Calculated properties

CoPtGeSi (space group No. 26), point defect Ga_{Co}, substituted fraction x = 1/8 | HSE06 hybrid DFT | density of states within about 0.4 eV of the Fermi level 0.186 states/eV per atom
Sc8Ir2Cu3AuIn2 (space group Pm) | HSE06 hybrid DFT | density of states within about 0.4 eV of the Fermi level 0.470 states/eV per atom | energy of mixing from Sc4IrCu2In and Sc4IrAu2In in the R-3m structure -0.095 meV/atom
La2Cu4Ge3As (space group No. 99) | r2SCAN meta-GGA | lattice constant a 4.221 Å | lattice constant c 10.17 Å
Ru2Rh (space group No. 164) | HSE06 hybrid DFT | density of states within about 0.4 eV of the Fermi level 0.815 states/eV per atom
Zr6AuGa (space group No. 200), point defect Al_{Ga}, substituted fraction x = 1/4 | DFT (PBEsol) | density of states within about 0.4 eV of the Fermi level 0.892 states/eV per atom
GaB3N3P (space group P3m1), (11-20) surface, 7.2 Å film | DFT (PBEsol) | electron affinity 3.93 eV
Mo2CoNiSi2 (space group No. 160), (11-20) slab, 7.7 Å thin film | DFT-LDA (remark: doubtful: it includes the strain energy of another functional's geometry) | surface energy 2.29 J/m²
BaSrMg4Ti4O14 (space group No. 8) | rigid-ion Morse (force field) | shear modulus (Hill average) 59.30 GPa | Young's modulus (Hill average) 153.8 GPa | highest zone-centre vibration of the computed cell 833.4 cm⁻¹ | energy of mixing from SrMg2Ti2O7 and BaMg2Ti2O7 in the Cm structure 1.054 meV/atom | Poisson's ratio (Hill average) 0.297 | longitudinal speed of sound in a polycrystal 6.894 km/s
TiNbMoAl (space group P4mm), (110) surface, 6.9 Å film | PET-OMat-S (machine-learned potential) | surface energy 2.12 J/m²
ordered Sn0.25Ge0.75 (space group No. 5), point defect V_{Ge} (q = 0) (site 3 of 5), periodic cell with 36 atoms | r2SCAN meta-GGA | mean outward shift of the defect site's first shell of neighbours -0.416 Å | largest shift of a host atom 1.372 Å
ordered Cd0.5Hg0.5O (space group No. 166), (11-20) slab, 5.2 Å thin film | DFT (PBEsol) | electron affinity 4.37 eV
HfRuSb (space group F-43m), (110) surface, 17.7 Å film | HISS | work function 4.08 eV